Calculated properties

1. La3CoGa3Ge2(10-10) (P-62m), 12.4 Å thick: hybrid DFT (HSE06) (remark: doubtful) vacuum work function 2.6 eV
2. Sc2HfCu, (110) film, thickness: approx. 9 Å, indexing: ordered cell: DFT (PBEsol) vacuum work function 3.3 eV
3. Nb2IrPd, (110) film, thickness ~8 Å, Ti replacing the outermost Nb atoms: vdW-DF2 vacuum work function 3.9 eV
4. Y2TeS(11-20) (R3m), 4.0 Å thick: r²SCAN+rVV10 vacuum work function 3.4 eV
5. CuInSn(11-20) (R-3m), 8.9 Å thick: DFT (PBEsol) vacuum work function 4.3 eV
6. Ti2Rh6B(111) (Fm-3m), 4.5 Å thick: hybrid DFT (HSE06) vacuum work function 5.0 eV
7. PtAg3, (11-20) film, about 8 Å thick ({110} on the underlying cubic axes), with Cu for the outermost Ag: DFT (r2SCAN) vacuum work function 4.5 eV
8. Sc3Ru2Al(101) (P4/mmm), 12.3 Å thick: r²SCAN+SOC vacuum work function 3.7 eV
9. Au5Ag2In3(001) (C2/c), 10.3 Å thick: hybrid DFT (HSE06) vacuum work function 4.5 eV
10. TaW2Mo (Fm-3m), (110) surface, 6.7 Å film: r²SCAN+SOC vacuum work function 4.8 eV
11. ScGeO(100) (P4/nmm), 9.2 Å thick: DFT (r2SCAN) vacuum work function 3.6 eV
12. TiV4Cr(010) (C2/m), 8.3 Å thick: hybrid DFT (HSE06) vacuum work function 4.7 eV
13. MgHfPtZn(110) (F-43m), 4.5 Å thick: DFT (r2SCAN) vacuum work function 4.1 eV
14. Hf2RuGe2(100) (P4/mbm), 6.4 Å thick: DFT (r2SCAN) vacuum work function 4.2 eV
15. FeIr2Ni8(001) (C2/m), 10.9 Å thick: HISS (remark: doubtful: the run may have ended in a false, metastable or unconverged electronic or spin state) vacuum work function 4.4 eV
16. HgCd2(001) (I4/mmm), 17.3 Å thick: DFT (r2SCAN) vacuum work function 3.8 eV
17. RuH(001) (Fm-3m), 11.9 Å thick: DFT (PBEsol) vacuum work function 5.2 eV
18. La2NiGaSi2(010) (Imm2), 4.2 Å thick: hybrid DFT (HSE06) vacuum work function 2.8 eV
19. ScPdIn2(110) (C2/m), 9.0 Å thick: r²SCAN+D3(BJ) vacuum work function 4.0 eV
20. Sc2C(11-20) (P-3m1), 9.9 Å thick: SOGGA vacuum work function 3.0 eV
21. WIr, (110) film, ≈8-Å-thick layer, film plane {100} in the underlying cubic frame, outermost Ir exchanged for Co: DFT (LDA) vacuum work function 4.7 eV
22. CrRh2(010) (Cmcm), 13.7 Å thick: r²SCAN+rVV10 vacuum work function 5.1 eV
23. Ti5MoZn4(110) (P4/mmm), 4.5 Å thick: DFT (r2SCAN) vacuum work function 4.4 eV
24. Hf6Fe5Ni(001) (Immm), 6.6 Å thick: HISS (remark: doubtful) vacuum work function 4.3 eV
25. TiPdNiAu(100) (I-4m2), 9.6 Å thick: r²SCAN+rVV10 vacuum work function 4.6 eV
26. SrMgAuAg(11-20) (R3m), 14.0 Å thick: v2-sregTM vacuum work function 3.5 eV
27. Ca2Pt2Cd, (010) film, about 9 Å thick: hybrid DFT (HSE06) (remark: doubtful) vacuum work function 3.3 eV
28. ZrCoGa(10-10) (P-62m), 13.9 Å thick: DFT (PBEsol) vacuum work function 4.1 eV
29. Zr2ZnIn(100) (I4/mmm), 10.8 Å thick: DFT (PBEsol) vacuum work function 3.9 eV
30. NbW2S5Te, sheet: DFT (r2SCAN) (remark: doubtful) vacuum work function 5.3 eV
31. SrCa3Zn2(110) (P4mm), 10.5 Å thick: optPBE-vdW vacuum work function 3.0 eV
32. Rh3Cu7(110) (C2/m), 10.5 Å thick: WC vacuum work function 4.6 eV